Calculated properties

crystal  symmetry  case  method  remark  result
cubic LuAl2  Fd-3m  Lu-rich by 0.2 at.%  r2SCAN + transition-state theory with r2SCAN vibrations  this method missed its lab check on diffusion in compounds; a lower path may exist  diffusion activation energy Q of Lu for net transport, not tracer diffusion, at 300 °C 2.03 eV; base-10 logarithm of the net-transport diffusion coefficient of lutetium, as distinct from its tracer value, in cm²/s at 100 °C -31.8; base-10 logarithm of the net-transport diffusion coefficient of lutetium, as distinct from its tracer value, in cm²/s at 300 °C -22.2; base-10 logarithm of the net-transport diffusion coefficient of lutetium, as distinct from its tracer value, in cm²/s at 400 °C -19.6; pre-exponential factor of the net-transport (not tracer) diffusion coefficient of Lu 4e-05 cm²/s; V_a of D_Lu (net-transport diffusivity, not tracer) 0.67 atomic volumes
pristine Co(0001)  -  surface Co atom (bonded to 9 Co, and to Mo of the adsorbate; 0.1 Å below the adsorbate-free surface's top heavy atom) beside the adsorbed product of the step MoO2Cl* → MoO2* + Cl* (earlier: MoO2Cl2 dissociates at its bond to Cl), surface coverage 1.19 nm⁻²  r2SCAN on r2SCAN+rVV10 geometries  the product may have lower forms  Bader atomic charge q(Co) in the electronic ground state -0.22 e; Co Bader charge (core-hole state, incl. hole charge) -0.29 e; ground-state local spin moment of Co 1.57 μ_B; site-resolved Co spin moment after core-hole creation 0.35 μ_B
P-doped 3C-SiC (F-43m) with 3.12% of the Si sites substituted (1.5×10²¹ cm⁻³)  -  periodic dopants in charge state q = 0, undoped lattice parameters from r2SCAN, w/o SOC  LAK on r2SCAN geometries  not checked against measurements  E_F relative to the CB edge (undoped host, rigid bands, equal number of added electrons) 0.627 eV; Fermi-level DOS of the undoped crystal in the rigid-band approximation (RBA) at the same electron density n 4e+21 per eV per cm³
rearranged configuration of a-InGaZnO4 with surface OH after HF adsorption at 3.4 molecules/nm²  -  1.16 nm² supercell  r2SCAN+rVV10  a rebuilt layer, which a real surface needn't reach; from a provisional projection; one patch of a glass that a learned potential made  mean H-O ICOHP for added hydrogen bonded to 1 O -8.92 eV; average H–O ICOBI of added H atoms coordinated to 1 O 0.68
MFM capacitor at V = 0 (film: Pca21 Hf0.5Zr0.5O2 (001), both electrodes: W (110))  -  8 cation layers, chemically ordered alloy, body-centered cubic W strained into lattice match with the film, sharp-interface monodomain model, P relative to Fm-3m fluorite, top-interface H excess of 1/2 per terminating cation, polarized from bottom to top  r2SCAN+rVV10  not checked against measurements  normal component of the electric field within the film (negative if directed against the polarisation) 0.9 MV/cm
gaseous ScCl2(NEtMe)  -  name: dichloro(ethylmethylamido)scandium  ωB97X-D3(BJ)  -  stockholder (Hirshfeld) charge on Sc 0.67 e; q_Hirshfeld per Cl atom -0.28 e; net Hirshfeld charge on the ethylmethylamide ligand -0.11 e
initially bare TiN(100), after replacing 8.4 N per nm² by 3 F each  -  0.71 nm² cell  r2SCAN+rVV10  a rebuilt layer, which a real surface needn't reach; from a provisional projection  mean F-Ti ICOHP for added fluorine bonded to 3 Ti -2.31 eV; average F–Ti ICOBI of added F atoms coordinated to 3 Ti 0.25
gas-phase ligand-exchange reaction IrF6 + SiH3N(CH3)2 → Ir(N(CH3)2)F5 + SiH3F  -  -  PW6B95-D3(BJ)//ωB97X-D3(BJ)  not checked against measurements; strong spin-orbit coupling is left out  H(TS) − H(separated reactants) at 298 K on the quartet path -56.1 kJ/mol